First-principles data

According to PBEsol, rhombohedral Sc2RuBiO6 (R3, rhombohedral) (-1.5% biaxial strain parallel to (0001)) has a density of states N(E) averaged over approximately E_F ± 0.2 eV of 0.469 states/eV per atom, a spin polarisation near the Fermi level of -96.60 % and a maximum spin magnetic moment on a single atom of 0.805 μ_B.

According to PBE, hexagonal CuGa2GeN4 (P-6m2, hexagonal) has a density of states N(E) averaged over approximately E_F ± 0.2 eV of 0.140 states/eV per atom.